DFT results

compound	space group	theory	result
MgZr4C3	R-3m	r²SCAN	volume per atom 16 Å³/atom
YAu₂Sn	Fm3̄m	r²SCAN	stiffness coefficient c11 107 GPa; stiffness coefficient c12 94.7 GPa; stiffness coefficient c44 34.1 GPa
Ba₂SrBi₂	Ibam	r2SCAN+rVV10	convex hull distance ΔE_hull 62 meV atom⁻¹; cohesive energy 3.39 eV/atom; calculated density 5.64 g/cm^3; DFT+SOC formation energy -1.081 eV/atom
K₃LiMn₂Cl₉	P3̄m1	r2SCAN+U	density of states at the Fermi level 0.14 per eV per atom
MnAs2O7	P21	r2SCAN+U	K_0 66 GPa
CaNiSn₄	Cmcm	r²SCAN	unscreened free-electron (Drude) plasma energy 4.72 eV; unscreened plasma energy (minimum over polarisation directions) 2.73 eV; energy of the lowest-lying plasmon 13.68 eV; localized surface plasmon resonance quality factor −ε_1/ε_2 at 633 nm 0.29; total solar absorptance of an opaque surface 33 %; visible transmittance T_vis at a film thickness of 10 nm 18 %
NbV₂	Fd3̄m	r²SCAN	Nb 4d electron count per atom (filled states) 4.3; normalized first moment of the occupied Nb 4d projected density of states about E_F -1.41 eV; V 3d electron count per atom (filled states) 3.9; normalized first moment of the occupied V 3d projected density of states about E_F -1.17 eV
CePa₃O₈	R3̄m	r²SCAN	site-resolved magnetic moment (Ce) 0.88 μ_B